Computed values

1. TiRuO3 (#9): r2SCAN meta-GGA hole mass (harmonic mean over directions) 2.063 m_e, energy relative to the R3c structure -2.45 meV/atom
2. Y2Re4SiGeC2 (Amm2), -1.6% biaxial strain in the (001) plane: DFT (PBEsol) longest distance from Ge to its first shell of neighbours 2.490 Å, strain normal to the (001) plane 1.464 %
3. CdAg2Ge (#225): SevenNet-l3i5 (machine-learned potential) volume 19.5 Å³ per atom
4. diamond (C): PBEsol+D3(BJ) (remark: without LO-TO splitting) highest zone-center phonon 1319 cm⁻¹; vs lab value: highest zone-centre phonon 1332 cm⁻¹ (diamond, single crystal, T2g, Raman)